{"compound": "amorphous In-Ga-Zn oxide (In:Ga:Zn = 3:2:1)", "system": "O atom (bonded to 2 In and 2 Ga; 2.38 Å from the defect) at interstitial H (charge -1; as a hydroxyl; nearest metals In at 2.6 Å, In at 2.6 Å, Ga at 2.7 Å, In at 2.7 Å and Ga at 3.0 Å)", "method": "DFT-r2SCAN", "remark": "not checked against measurements; a learned potential made the glass; it may ionize in a larger cell; metals trap two of the electrons, and in HSE06 such forms are almost never as stable as charge +1; without the cell's charged background, about 0.2 eV higher per unit of positive charge; with the core hole its sign may differ", "initial-state chemical shift of the O 1s binding energy from its mean in the defect-free film [eV]": -0.17, "O 1s binding energy shift without final-state effects, relative to the same atom in the absence of the defect [eV]": 0.03}
{"compound": "non-crystalline In–Ga–Zn oxide with [In]:[Ga]:[Zn] = 10:1:1", "system": "O atom (bonded to 4 In; 3.21 Å from the defect) at an O vacancy holding one H (charge +1; as H on metal; the missing O was bonded to 2 In and 1 Ga; nearest metals Ga at 2.0 Å, In at 2.3 Å, In at 2.7 Å, Zn at 3.7 Å and Ga at 3.8 Å)", "method": "DFT-r2SCAN", "remark": "not checked against measurements; a learned potential made the glass; without the cell's charged background, about 0.2 eV higher per unit of positive charge; with the core hole its sign may differ", "initial-state chemical shift of the O 1s binding energy from its mean in the defect-free film [eV]": 0.96, "O 1s binding energy shift without final-state effects, relative to the same atom in the absence of the defect [eV]": 0.32}
{"compound": "amorphous oxide of In and Zn in the atomic ratio 1:2", "system": "O atom (bonded to 2 In and 2 Zn; 2.77 Å from the defect) at interstitial H (charge +1; as a hydroxyl; nearest metals Zn at 2.4 Å, Zn at 2.5 Å, Zn at 2.5 Å, In at 2.6 Å and Zn at 2.6 Å)", "method": "DFT-r2SCAN", "remark": "not checked against measurements; a learned potential made the glass; without the cell's charged background, about 0.2 eV higher per unit of positive charge; with the core hole its sign may differ", "initial-state chemical shift of the O 1s binding energy from its mean in the defect-free film [eV]": 0.05, "O 1s binding energy shift without final-state effects, relative to the same atom in the absence of the defect [eV]": 0.05}
{"compound": "amorphous In-Ga-Zn oxide (In:Ga:Zn = 1:1:4)", "system": "O atom (bonded to 2 In and 2 Zn; 3.42 Å from the defect) at an O vacancy holding one H (charge +1; as H on metal; the missing O was bonded to 1 In, 1 Ga and 2 Zn; nearest metals Ga at 1.8 Å, Zn at 2.0 Å, In at 2.5 Å, Zn at 2.6 Å and Ga at 3.2 Å)", "method": "DFT-r2SCAN", "remark": "not checked against measurements; a learned potential made the glass; without the cell's charged background, about 0.2 eV higher per unit of positive charge; with the core hole its sign may differ", "initial-state chemical shift of the O 1s binding energy from its mean in the defect-free film [eV]": 0.21, "O 1s binding energy shift without final-state effects, relative to the same atom in the absence of the defect [eV]": 0.19}
{"compound": "non-crystalline In–Ga–Zn oxide with [In]:[Ga]:[Zn] = 2:1:2", "system": "O atom (bonded to 3 In; 2.59 Å from the defect) at an O vacancy holding two H (charge 0; as two H on metals; the missing O was bonded to 3 In and 1 Zn; nearest metals In at 2.0 Å, Zn at 2.1 Å, In at 2.2 Å, In at 2.3 Å and Zn at 3.6 Å)", "method": "DFT-r2SCAN", "remark": "not checked against measurements; a learned potential made the glass; with the core hole its sign may differ", "initial-state chemical shift of the O 1s binding energy from its mean in the defect-free film [eV]": -0.33, "O 1s binding energy shift without final-state effects, relative to the same atom in the absence of the defect [eV]": 0.25}
{"compound": "amorphous Ga-Zn oxide (Ga:Zn = 5:1)", "system": "O atom (bonded to 1 Ga and 2 Zn; 3.96 Å from the defect) at an O vacancy holding one H (charge +1; as H on metal; the missing O was bonded to 3 Ga; nearest metals Ga at 1.7 Å, Ga at 2.7 Å, Ga at 2.8 Å, Ga at 3.1 Å and Ga at 3.4 Å)", "method": "DFT-r2SCAN", "remark": "not checked against measurements; a learned potential made the glass; without the cell's charged background, about 0.2 eV higher per unit of positive charge; with the core hole its sign may differ", "initial-state chemical shift of the O 1s binding energy from its mean in the defect-free film [eV]": -0.34, "O 1s binding energy shift without final-state effects, relative to the same atom in the absence of the defect [eV]": -0.06}
{"compound": "amorphous In-Ga-Zn oxide (In:Ga:Zn = 5:1:6)", "system": "O atom (bonded to 1 In and 3 Zn; 3.38 Å from the defect) at interstitial H (charge -1; as H on metal; nearest metals Zn at 1.7 Å, In at 1.9 Å, Zn at 2.2 Å, Zn at 3.3 Å and In at 3.5 Å)", "method": "DFT-r2SCAN", "remark": "not checked against measurements; a learned potential made the glass; usually not the lowest form at this charge; without the cell's charged background, about 0.2 eV higher per unit of positive charge; with the core hole its sign may differ", "initial-state chemical shift of the O 1s binding energy from its mean in the defect-free film [eV]": -0.16, "O 1s binding energy shift without final-state effects, relative to the same atom in the absence of the defect [eV]": -0.07}
{"compound": "non-crystalline In–Ga–Zn oxide with [In]:[Ga]:[Zn] = 1:4:1", "system": "O atom (bonded to 1 Ga and 2 Zn; 3.89 Å from the defect) at an O vacancy (charge 0; the missing O was bonded to 1 In, 1 Ga and 1 Zn; nearest metals In at 2.3 Å, Zn at 2.3 Å, Ga at 2.6 Å, Ga at 2.6 Å and Zn at 3.2 Å)", "method": "DFT-r2SCAN", "remark": "not checked against measurements; a learned potential made the glass; it may ionize in a larger cell; includes a lasting rearrangement of the glass; with the core hole its sign may differ", "initial-state chemical shift of the O 1s binding energy from its mean in the defect-free film [eV]": -0.26, "O 1s binding energy shift without final-state effects, relative to the same atom in the absence of the defect [eV]": 0.12}
{"compound": "non-crystalline In–Ga–Zn oxide with [In]:[Ga]:[Zn] = 2:3:1", "system": "O atom (neighbours Ga at 1.82 Å (which has 4 O), In at 2.05 Å (5 O), In at 2.15 Å (6 O); 1.91 Å from the defect) at an O vacancy (charge +2; the missing O was bonded to 2 In, 1 Ga and 1 Zn; nearest metals In at 2.3 Å, In at 2.6 Å, Zn at 2.7 Å, Ga at 2.7 Å and In at 3.4 Å)", "method": "DFT-r2SCAN", "remark": "not checked against measurements; a learned potential made the glass; without the cell's charged background, about 0.2 eV higher per unit of positive charge; with the core hole its sign may differ", "initial-state chemical shift of the O 1s binding energy from its mean in the defect-free film [eV]": 0.77, "O 1s binding energy shift without final-state effects, relative to the same atom in the absence of the defect [eV]": 0.78}
{"compound": "non-crystalline In–Ga–Zn oxide with [In]:[Ga]:[Zn] = 3:1:1", "system": "O atom (bonded to 4 In; 3.61 Å from the defect) at an O vacancy (charge 0; the missing O was bonded to 2 In and 2 Zn; nearest metals In at 1.6 Å, In at 1.8 Å, Zn at 2.3 Å, Zn at 2.5 Å and Zn at 3.2 Å)", "method": "DFT-r2SCAN", "remark": "not checked against measurements; a learned potential made the glass; includes a lasting rearrangement of the glass; with the core hole its sign may differ", "initial-state chemical shift of the O 1s binding energy from its mean in the defect-free film [eV]": 0.26, "O 1s binding energy shift without final-state effects, relative to the same atom in the absence of the defect [eV]": -0.16}
{"compound": "amorphous In-Ga oxide (In:Ga = 1:2)", "system": "O atom (neighbours Ga at 1.88 Å (which has 5 O), Ga at 2.08 Å (5 O), In at 2.17 Å (5 O), In at 2.34 Å (5 O); 1.56 Å from the defect) at an O vacancy (charge +2; the missing O was bonded to 2 In and 1 Ga; nearest metals Ga at 2.0 Å, In at 2.1 Å, In at 2.5 Å, In at 3.0 Å and In at 3.2 Å)", "method": "DFT-r2SCAN", "remark": "not checked against measurements; a learned potential made the glass; without the cell's charged background, about 0.2 eV higher per unit of positive charge; with the core hole its sign may differ", "initial-state chemical shift of the O 1s binding energy from its mean in the defect-free film [eV]": 0.83, "O 1s binding energy shift without final-state effects, relative to the same atom in the absence of the defect [eV]": 0.79}
{"compound": "amorphous oxide of Ga and Zn in the atomic ratio 2:1", "system": "O atom (bonded to 2 Ga and 1 Zn; 3.31 Å from the defect) at an O vacancy holding two H (charge 0; as two H on metals; the missing O was bonded to 2 Ga and 2 Zn; nearest metals Ga at 2.2 Å, Ga at 2.4 Å, Zn at 2.5 Å, Zn at 2.6 Å and Ga at 3.6 Å)", "method": "DFT-r2SCAN", "remark": "not checked against measurements; a learned potential made the glass; with the core hole its sign may differ", "initial-state chemical shift of the O 1s binding energy from its mean in the defect-free film [eV]": 0.18, "O 1s binding energy shift without final-state effects, relative to the same atom in the absence of the defect [eV]": 0.21}
{"compound": "non-crystalline In–Ga–Zn oxide with [In]:[Ga]:[Zn] = 4:2:3", "system": "O atom (of a hydroxyl; neighbours Zn at 1.99 Å (which has 4 O), In at 2.24 Å (4 O), In at 2.44 Å (6 O); H at 0.973 Å; 0.97 Å from the defect) at interstitial H (charge -1; as a hydroxyl; nearest metals Zn at 2.4 Å, In at 2.7 Å, In at 2.8 Å, In at 2.8 Å and Ga at 3.4 Å)", "method": "DFT-r2SCAN", "remark": "not checked against measurements; a learned potential made the glass; it may ionize in a larger cell; metals trap two of the electrons, and in HSE06 such forms are almost never as stable as charge +1; includes a lasting rearrangement of the glass; without the cell's charged background, about 0.2 eV higher per unit of positive charge; with the core hole its sign may differ", "initial-state chemical shift of the O 1s binding energy from its mean in the defect-free film [eV]": 1.47, "O 1s binding energy shift without final-state effects, relative to the same atom in the absence of the defect [eV]": 1.82}
{"compound": "am-InGaZnO₄", "system": "O atom (bonded to 2 In and 2 Zn; 2.78 Å from the defect) at an O vacancy with one H 2.3 Å away (charge -1; as H on metal; the missing O was bonded to 1 In and 2 Ga; the metals nearest to the vacant site are Ga at 1.5 Å, Zn at 1.6 Å, Zn at 2.3 Å, Ga at 2.5 Å and Ga at 3.0 Å)", "method": "DFT-r2SCAN", "remark": "not checked against measurements; a learned potential made the glass; metals trap two of the electrons, and in HSE06 such forms are almost never as stable as charge +1; without the cell's charged background, about 0.2 eV higher per unit of positive charge; with the core hole its sign may differ", "initial-state chemical shift of the O 1s binding energy from its mean in the defect-free film [eV]": -0.32, "O 1s binding energy shift without final-state effects, relative to the same atom in the absence of the defect [eV]": -0.40}
{"compound": "amorphous In-Ga oxide (In:Ga = 1:1)", "system": "O atom (bonded to 2 In and 2 Ga; 3.99 Å from the defect) at an O vacancy (charge +2; the missing O was bonded to 4 In; nearest metals In at 2.1 Å, In at 2.2 Å, In at 2.2 Å, In at 2.2 Å and Ga at 3.4 Å)", "method": "DFT-r2SCAN", "remark": "not checked against measurements; a learned potential made the glass; without the cell's charged background, about 0.2 eV higher per unit of positive charge; with the core hole its sign may differ", "initial-state chemical shift of the O 1s binding energy from its mean in the defect-free film [eV]": 0.28, "O 1s binding energy shift without final-state effects, relative to the same atom in the absence of the defect [eV]": -0.19}
{"compound": "amorphous oxide of In and Zn in the atomic ratio 1:1", "system": "O atom (bonded to 1 In and 3 Zn; 3.20 Å from the defect) at interstitial H (charge +1; as a hydroxyl; nearest metals Zn at 2.5 Å, Zn at 2.5 Å, Zn at 2.5 Å, In at 2.7 Å and In at 2.8 Å)", "method": "DFT-r2SCAN", "remark": "not checked against measurements; a learned potential made the glass; includes a lasting rearrangement of the glass; without the cell's charged background, about 0.2 eV higher per unit of positive charge; with the core hole its sign may differ", "initial-state chemical shift of the O 1s binding energy from its mean in the defect-free film [eV]": -0.16, "O 1s binding energy shift without final-state effects, relative to the same atom in the absence of the defect [eV]": 0.02}